DFT results

Within r2SCAN+rVV10, a gain peak (mostly the C-O stretch of O bonded to C and two W) in the infrared difference spectrum (after less before, reacting groups only, field normal to the surface, 20 cm-1 line width) of the step Mo(CO)6 → Mo(CO)5* + CO* on bare tungsten (110) substrate (1.1 nm² cell) (remark: not checked against measurements; the product may have lower forms) is found to have an infrared intensity gained (per cell, as that of one line of the same height) of 7.8 km/mol.
MgF2 [P42/mnm] (rutile-type structure, in tension along [100], other stresses relaxed) was studied in HSE06 on r2SCAN geometries (remark: on a coarse k-mesh that may miss the band edges), where its band gap (at r2SCAN's highest stress) equals 8.33 eV.
the gas-phase insertion SiCl4 + GeH2 → GeH2ClSiCl3 was studied in ωB97X-D3(BJ), where its reaction entropy at 298 K and 1 bar equals -134.8 J/(mol K) and its zero-point contribution to the reaction enthalpy equals 13.9 kJ/mol.
an interstitial O2 molecule in amorphous In-Ga oxide (In:Ga = 1:5) (at a site beside a void where it rests at charge 0 as a triplet O2 molecule, with O bonded to In at 2.55 Å, and O bonded to no metal) was studied in r²SCAN (remark: a learned potential made the glass; not checked against measurements, and a related check on crystals missed; one site in one model), where its transition level below conduction band (-1/-2) equals 0.48 eV.
Within r2SCAN+rVV10, SiH3(NiPr2) on the chlorinated monoclinic HfO2(-111) slab, terminal Cl at 2.3 nm⁻² and bridging Cl at 6.9 nm⁻² (coverage 0.76 per nm², intact) (remark: not checked against measurements) is found to have an adsorption energy (negative if bound) of -0.51 eV.
Within r2SCAN+rVV10, the reaction AlCH3(g) + H* → AlH(CH3)* (insertion in a surface bond) at a surface Ga atom on H-covered GaN(0001) (H on three top atoms in four, 1.05 nm² cell) is found to have a zero-point correction to the activation barrier (from the adsorbed state) of -0.07 eV, a zero-point correction to the transition-state energy (relative to the separated reactants) of 0.04 eV, a zero-point correction to the adsorption energy before reaction of 0.11 eV and a zero-point correction to the reaction energy (from the separated reactants to the product) of 0.09 eV.
Within harmonic transition-state theory on r2SCAN+rVV10//rev-vdW-DF2, CH2NCH2(ads) → CH2NCH(ads) + H(ads) on the Pt(111) surface (remark: the same calculation in rev-vdW-DF2 missed its lab check on barriers) is found to have a log10 of the forward rate constant in s⁻¹ (200 °C) of 6.4, a log10 of the forward rate constant in s⁻¹ (300 °C) of 7.7, a log10 of the forward rate constant in s⁻¹ (400 °C) of 8.6 and a log10 of the backward rate constant in s⁻¹ (300 °C, per site at unit coverages) of 4.8.
Within r²SCAN, an O atom (bonded to 1 In and 3 Zn; 3.39 Å from the defect) at interstitial H (charge +1; as a hydroxyl; nearest metals Zn at 2.2 Å, Zn at 2.5 Å, In at 2.6 Å, In at 2.6 Å and In at 2.8 Å) in amorphous In-Zn oxide (In:Zn = 1:2) (remark: not checked against measurements; a learned potential made the glass; without the cell's charged background, about 0.2 eV higher per unit of positive charge; with the core hole its sign may differ) is found to have an initial-state O 1s binding-energy shift (relative to its element's mean in the defect-free film) of -0.18 eV and an initial-state O 1s binding-energy shift (relative to the same atom without the defect) of 0.09 eV.
A C atom (in C8H18N2Ni; bonded to H, N and 2 C; one of 2 alike) of the adsorbed product of the step Si-H* + Ni(iPr-amd)2 → Si-Ni(iPr-amd)* + HiPr-amd (iPr-amd = N,N'-diisopropylacetamidinato) on H-covered Si(100)-p(2×1) with all dimers doubly occupied (one H per dimer Si) (coverage 0.85 per nm²) was studied in HSE06 ΔSCF on r2SCAN+rVV10 geometries (remark: not checked against measurements; the product may have lower forms), where its core-level C 1s binding-energy shift (relative to C bonded to 4 H in gaseous CH4) equals -0.25 eV.
Vanadium substituting for Si next to the H interstitial in 4H-SiC [P63mc] (4H polytype, charge -1, spin 1/2, on the hexagonal site of Si, about Cs symmetry, nucleus: C with 3 Si at 1.84 to 1.87 Å and 1 V at 2.00 Å, 2.0 Å from the atom with the most spin, mean of 2 alike) was studied in r2SCAN on HSE06 geometries (remark: in a test radical the isotropic part was over 25% off the all-electron value), where its isotropic ¹³C hyperfine coupling a equals -13.8 MHz and its axial ¹³C hyperfine coupling b (A∥ = a + 2b) equals 1.13 MHz.
Within PBEsol on rescaled r2SCAN geometries, the complex of two titanium atoms replacing two aluminum atoms in RuAl [Pm-3m] (CsCl type structure, 108-site supercell) (remark: not checked against measurements) is found to have a binding energy (of the most stable configuration found, positive if they attract) of -0.031 eV.
Within r²SCAN, the point defect Mg_Al in Ru2Al3 [I4/mmm] (the lowest of the inequivalent sites, rich limits set by the pure elements or spontaneous vacancies, ignoring other compounds) (remark: not checked against measurements) is found to have a solution energy (Ru-rich, Mg from bulk Mg) of 0.17 eV and a solution energy (Al-rich, Mg from bulk Mg) of 1.45 eV.
α-Ga2O3 (R-3c) with 1.56 % of the Ga atoms substituted by Si, i.e. 6.5×10²⁰ Si per cm³ (periodic array of neutral dopants, at the undoped r2SCAN lattice, no spin-orbit coupling) was studied in r²SCAN (remark: the same calculation in HSE06 missed its lab check), where its Fermi level above the valence band edge equals 4.364 eV, its optical effective mass of the electrons equals 0.375 m_e and its unscreened plasma energy equals 1.54 eV.
The point defect Pt_Ti in rutile TiO2 [P42/mnm] (charge -2, atom: O with 2 Ti at 1.89 Å and 1 Pt at 2.05 Å, 2.1 Å from the defect) was studied in r²SCAN (remark: the ground state's spin is unsure), where its Bader charge of O (ground state) equals -1.06 e and its change in the Bader charge of O (from the perfect crystal) equals 0.11 e.
Within PBEsol, the band of the symmetric N-C stretch of CH3 bonded to N (mixed with the rock of CH3 bonded to N; Si-N stretch of N bonded to two C and Si; one mode per cell) at the reacting site after the step SiMe3(NMe2) → SiMe3* + NMe2* on bare α-quartz SiO2(0001), closed by siloxane bridges (1.4 nm² cell) (remark: the product may have lower forms) is found to have a mean length of the stretching bonds of 1.451 Å.
Within r²SCAN, a Ga atom (bonded to 5 O; to 4 O without the defect; 3.61 Å from the defect) at interstitial H (charge -1; as H on metal; nearest metals Ga at 1.5 Å, Ga at 1.7 Å, Ga at 2.9 Å, In at 3.0 Å and In at 3.3 Å) in amorphous InGaO_x (In/Ga = 1/1) (remark: not checked against measurements; a learned potential made the glass; usually not the lowest form at this charge; without the cell's charged background, about 0.2 eV higher per unit of positive charge; with the core hole its sign may differ) is found to have an initial-state Ga 1s binding-energy shift (relative to its element's mean in the defect-free film) of -0.04 eV and an initial-state Ga 1s binding-energy shift (relative to the same atom without the defect) of 0.09 eV.
Within LDA, NaTaO3 in its perovskite form ((001) film at +2% biaxial strain, space group Amm2, pseudocubic axes a ≤ b) (remark: not checked against measurements; its symmetry isn't settled) is found to have a mean polar displacement of Ta along a of 0.049 Å, a mean polar displacement of Ta along b of 0.000 Å and a mean polar displacement of Ta along c of 0.000 Å.
Within HSE06 band edges on the r2SCAN+rVV10 line-up, a parallel-plate capacitor of wurtzite-type Al0.67Sc0.33N(0001) with both Pt(111) plates grounded (8 cation planes thick, ordered alloy with zigzag chains of the rarer cation, fcc Pt strained to fit the film, abrupt single-domain model, with Ti in place of the metal of the electrode's first plane at its top interface, polarized toward the top interface) (remark: this method missed its lab check; an electrode reconstructed) is found to have an electron barrier (interface that the polarization points away from) of 2.04 eV, an electron barrier (interface that the polarization points toward) of 1.19 eV, a hole barrier (interface that the polarization points away from) of 1.95 eV and a hole barrier (interface that the polarization points toward) of 2.81 eV.
Within RPBE on rescaled r2SCAN geometries, cleavage on the (100) plane of ZrSi2 [Cmcm] (C49 structure, axes c < a < b, a cut that shares one atomic plane's atoms between the two sides, with 1 Zr and 1 Si per cell outermost on one side and 1 Zr and 3 Si per cell on the other) (remark: not checked against measurements; this cut was chosen for its relaxed work, and a flat one may break fewer bonds) is found to have a rigid work of separation (both faces together, unrelaxed) of 3.74 J/m² and a peak traction (in rigid separation, estimated at r2SCAN's peak opening) of 23.3 GPa.
Within RPBE//rev-vdW-DF2, the reaction Ru(cymene)(chd)* → Ru(cyclo[C(CH(CH2)(CH3))CHCHC(CH3)CHCH])(chd)* + H* on Ru(10-15) precovered with 5.9 CO per nm² (1.69 nm² cell, chd: 1,3-cyclohexadiene, cymene: p-cymene) (remark: an adsorbate's ring lies on the surface, and has nearly left its metal; the reactant is unbound in this method, so this means little) is found to have an activation barrier from the adsorbed reactant of 1.15 eV.
Within HSE06 ΔSCF on r2SCAN geometries, a Zn atom (with a share of the trapped electrons; neighbours O at 1.90 and 2.09 Å; nearest metal Zn at 2.62 Å; 1.56 Å from the defect) at an O vacancy (charge 0; the missing O was bonded to 1 Ga and 3 Zn; nearest metals Zn at 1.6 Å, Zn at 1.6 Å, Zn at 1.9 Å, Ga at 2.2 Å and Ga at 3.2 Å) in amorphous GaZnO_x (Ga/Zn = 1/1) (remark: not checked against measurements; a learned potential made the glass) is found to have a core-level Zn 2p binding-energy shift (relative to its element's mean in the defect-free film) of 0.52 eV.
Within r2SCAN on HSE06 geometries, Be on Al's site next to Ge on Al's site in wurtzite AlN [P63mc] (charge +1, spin 1/2, about C1 symmetry, nucleus: N with 4 Al at 1.89 to 1.90 Å, 2.88 Å from the atom with the most spin) is found to have a quadrupole coupling eQVzz/h of ¹⁴N of 0.23 MHz and a net spin on the atom (in its Voronoi cell) of 0.049 electrons.
a vacuum-separated ZrO2 (001) slab containing 6 cation planes and constructed from the non-centrosymmetric orthorhombic structure (space group Pca2_1) (polar axis c, 1×2 cell, with 2 × (OH⁻ added on the positive face and H⁺ added on the negative face), doped with 2 Lu for Zr and 1 O vacancy per 53 Å² cell, dopants in the outermost cation layer at the polarization's positive face) was studied in r2SCAN+rVV10 (remark: this method missed its lab check; the doped film is only metastable with the dopants in the middle; includes a rearrangement of a face with the dopants in the middle), where its segregation energy from the film's middle (negative if favorable) equals 0.017 eV per Lu.
The point defect Cr_B in zinc blende BN (net spin 4 μB at charge -1 and 5 μB at charge -2) was studied in r²SCAN (remark: such barriers missed their lab check, and real ones can be far lower), where its classical capture barrier from the configuration-coordinate curves (electron capture at charge -1) equals 0.09 eV and its Marcus capture barrier (electron capture at charge -1) equals 0.09 eV.